Simulation summary

At the LAK on r²SCAN geometries level, an In atom (bonded to 6 O at 2.01 to 2.29 Å) in amorphous InGaZnO₄ cooled from the melt at 3 K/ps (defect-free quenched configuration #8) (remark: such values missed their lab check, which had only other elements; a learned potential made the glass) shows a C_Q (e²qQ/h) of ¹¹⁵In of -303 MHz.